TPSS run on TaV2C2 (space group R-3m, no. 166) finished: heat of formation = -0.59 eV per atom
r²SCAN run on KAl2F7 (space group Cmmm, no. 65) finished: heat of formation = -3.59 eV per atom
AM05 run on ZrTiNbAu (space group P4mm, no. 99) (remark: doubtful: it includes the strain energy of another functional's geometry) finished: heat of formation = -0.27 eV per atom
r2SCAN+D3(BJ) run on ordered GaTe0.25Se0.75 (space group Pm, no. 6) finished: heat of formation = -0.61 eV per atom
PBEsol run on In2B2PSb3 (space group P3m1, no. 156) finished: heat of formation = 0.31 eV per atom
PET-OMAD-S (machine-learned potential) run on VHfTaC3 (space group P-3m1, no. 164) finished: heat of formation = -0.73 eV per atom
MACE-MPA-0 (machine-learned potential) run on BaAlGaO4 (space group Cc) finished: heat of formation = -2.79 eV per atom
SevenNet-0 (machine-learned potential) run on ScTaN2 (space group R3m, no. 160) finished: heat of formation = -1.57 eV per atom